Computed values

| compound | space group | system | functional | result |
|---|---|---|---|---|
| Sn3Si2C3 | No. 38 | at 3 GPa | PBE | N(E) within ~0.2 eV of E_F 0.382 states/eV per atom |
| LiNiAl2 | No. 225 | - | LDA | N(E) within ~0.2 eV of E_F 0.242 states/eV per atom; average Fermi velocity 9.383 10⁵ m/s |
| Hf2CSi | Pmmn | - | rev-vdW-DF2 | N(E) within ~0.2 eV of E_F 0.254 states/eV per atom |
| Pt2AuAg | No. 10 | - | PBEsol | N(E) within ~0.2 eV of E_F 0.487 states/eV per atom; average Fermi velocity 6.288 10⁵ m/s |
| NiAuIn | P63/mmc | - | RPBE | N(E) within ~0.2 eV of E_F 0.605 states/eV per atom |
| HgI (dimercury diiodide) | No. 216 | - | rSCAN | N(E) within ~0.2 eV of E_F 0.810 states/eV per atom; average Fermi velocity 3.663 10⁵ m/s |
| CoAgAl5 | No. 8 | - | r2SCAN | N(E) within ~0.2 eV of E_F 0.409 states/eV per atom |
| niccolite (nickel monoarsenide) | - | - | r2SCAN | N(E) within ~0.2 eV of E_F 0.534 states/eV per atom; average Fermi velocity 5.658 10⁵ m/s |